First-principles data

gas-phase reaction MoOF4 + Si(OCH3)(OSiH3)3 → MoO(CH3O)F3 + SiF(OSiH3)3, second reactant: a molecular model of a methoxy group; surface modeled: silica by transition-state theory with Eckart tunneling on ωB97M-V//ωB97X-D3(BJ) (remark: not checked against measurements; overstated, as the saddle lies below the reactants) -> log10 of the reaction probability per collision (100 °C, high-pressure limit) -8.0, log10 of the reaction probability per collision (200 °C, high-pressure limit) -7.9, log10 of the reaction probability per collision (300 °C, high-pressure limit) -7.8, log10 of the reaction probability per collision (400 °C, high-pressure limit) -7.7
dissociative electron capture by gaseous AlH(OH2) to give Al(OH2) + H⁻ by PBE0-D3(BJ)//ωB97X-D3(BJ) (remark: not checked against measurements; a structure keeps a stray imaginary mode) -> thermochemical threshold energy at 0 K 2.33 eV
baddeleyite (ZrO2), germanium substituting for zirconium, q = -2 by DFT (r2SCAN) -> Bader charge of O (one atom 1.9 Å from the defect's centre) -1.31 e, Bader charge of O (mean over 2 atoms 2.0 Å from the defect's centre) -1.31 e, Bader charge of O (mean over 3 atoms 2.6 Å from the defect's centre) -1.31 e, Bader charge of O (one atom 2.7 Å from the defect's centre) -1.32 e, Bader charge of Zr (one atom 3.1 Å from the defect's centre) 2.65 e, Bader charge of Zr (mean over 2 atoms 3.4 Å from the defect's centre) 2.66 e
fluorinated wurtzite ZnO(10-10) with 11.9 F/nm², reaction Zn* + 2 F* + 2 SiCl4(g) → Zn vacancy + ZnCl2(g) + 2 SiFCl3(g) at a top Zn atom (originally bonded to 4 F and 1 O), lateral cell area of 1.34 nm² by RPBE//r²SCAN+rVV10 (remark: r2SCAN+rVV10 missed its lab check on which materials etch; the surface is metastable, as it has a lower form) -> overall reaction energy per atom removed -0.74 eV